Calculated properties

## ordered Ba0.0625Sr0.9375 in P4/mmm, neutral Ba_{i}, 32-atom simulation cell, Sr-rich chemical potentials
r2SCAN+D3(BJ)-ATM+SOC results
remark: doubtful: it includes the strain energy of another functional's geometry
formation energy: 1.54 eV

## epsilon-tricobalt nitride, F_{N}, site fraction 1/6
DFT (r2SCAN) results
remark: doubtful
substitution energy: -1.19 eV

## Ca4Mg in P-42_1c, (001) surface, thickness t = 7.7 Å
DFT (r2SCAN) results
surface energy: 0.61 J/m2

## CaAuAl in Pnma, neutral Au_{i}, 24-atom supercell, elemental reference states
r2SCAN+SOC results
remark: doubtful: it includes the strain energy of another functional's geometry
formation energy: 1.12 eV

## Pd2CuSn in P4/mmm, neutral V_{Cu}, supercell size: 32 atoms
OFR2 results
density of states within about 0.4 eV of the Fermi level: 0.383 states/eV per atom

## SrCa2Cu2 in P4/mbm
r2SCAN+D4 results
density of states within about 0.4 eV of the Fermi level: 0.677 states/eV per atom

## ScOsGe in P-62m, Si_{Ge} (next to 6 Os and 3 Sc), site fraction 1/9
DFT (LDA) results
remark: doubtful: it includes the strain energy of another functional's geometry
substitution energy: -1.29 eV

## Mg3Cd3SSe5 in Cm
SevenNet-0 (machine-learned potential) results
shear modulus (Hill average): 15.81 GPa
Young's modulus (Hill average): 42.51 GPa
highest zone-centre vibration of the computed cell: 302.8 cm⁻¹
energy of mixing from Cd6SSe5 and Mg6SSe5 in the P31m structure: 4.299 meV/atom
Poisson's ratio (Hill average): 0.344
longitudinal speed of sound in a polycrystal: 3.998 km/s